First-principles data

formula  symmetry  theory  result
tetragonal BaNiRuP₂  I4̄m2, tetragonal  r2SCAN  R at λ = 450 nm 34 %; R at λ = 550 nm 38 %; R at λ = 633 nm 44 %; R at λ = 650 nm 45 %
EuAg4Sb2  R-3m  r2SCAN  centre of gravity of the occupied Sb 5s states with respect to the Fermi energy -9.90 eV; Sb 5p orbital occupancy per atom 3.9; centre of gravity of the occupied Sb 5p states with respect to the Fermi energy -3.04 eV